Computed values

Crystal  System  Functional  Remark  Result
Si(100)-(2×1), with one Cl on each dimer atom  etch step (*Si)2(*SiCl)SiCl + HCl(g) → (*Si)(*SiCl)SiCl2 + *SiH (HCl breaking the Si-Si back bond; biaxially strained by -2%), 1.14 nm² cell  HSE06-D3(BJ)//r²SCAN+rVV10  not checked against measurements  ΔE_ads prior to reaction (< 0 when bound) -0.16 eV; energy change on forming the product from the separated reactants 0.35 eV
OH-terminated α-cristobalite SiO₂(101) (4.9 single silanols/nm²)  etch step (*CH2)2(*O)SiF + CH3F(g) → (*CH2)(*O)SiF2 + *CH2(CH3) (CH3F breaking the Si-C back bond; CH2 in place of two of the site's O neighbours), surface area of 1.63 nm² per cell  HSE06-D3(BJ)//r²SCAN+rVV10  not checked against measurements  ΔE_ads before reaction (negative if bound) -0.42 eV; energy of the product relative to the separated reactants 1.35 eV; reaction energy from the separated reactants to the product, at the best site found -1.21 eV
otherwise Cl-covered Si(001)-2×1  reaction C2H2(g) → C2H2* (addition to dangling bonds; one C atom bonds to each site) at the two atoms of one dimer (bare Ge and bare Ge), 2.36 nm² cell  ωB97M-V//r²SCAN+rVV10 with a CCSD(T) cluster correction  not checked against measurements  adsorption energy of the reactant before it reacts (negative values mean binding) -0.71 eV; E(product) − E(separated reactants) -2.22 eV
β-Si₃N₄ (0001) surface with NH₂ and NH densities of 6.0 and 6.0 nm⁻², respectively  reaction N-ZrCl3* + NH3 → N-ZrCl2(NH2)* + HCl (co-reactant's ligand exchange; following N-H* + ZrCl4 → N-ZrCl3* + HCl; the grafted Zr is bonded to one N and three NH2 of the surface), A = 1.50 nm² per surface cell  r²SCAN+rVV10  not checked against measurements  adsorption energy of the reactant before it reacts (negative values mean binding) -0.50 eV; reaction energy ΔE, separated reactants → separated products 1.34 eV; E(separated products, best site found) − E(separated reactants) 1.27 eV; reaction energy from separated reactants to adsorbed products, before desorption 0.84 eV; ΔE_des of the gaseous product 0.51 eV